DFT results

P4/mmm MnPt(110) on Fm-3m MnSe(100) by r²SCAN+rVV10 → closest atomic contact across the interface 2.53 angstrom, interface dipole potential step ΔV 0.44 eV
MoSi2 on Si(110), with segregated Se by r²SCAN with HSE06 band edges (remark: this method failed its lab check) → Φ_Bn 0.28 eV, Φ_Bp 0.84 eV
largely disordered Al₃Cd in contact with ZrO₂, with 4.5 interfacial O atoms per nm² by r²SCAN with HSE06 band edges (remark: a learned potential made the glass; doubtful) → Φ_Bp 4.373 eV
CaO₂(001)/Ga₂AsP(100) [zincblende (110)] stack by r²SCAN+rVV10 with HSE06 band edges → valence band lineup (CaO₂ measured from Ga₂AsP) -1.74 eV, conduction band lineup (CaO₂ measured from Ga₂AsP) 1.61 eV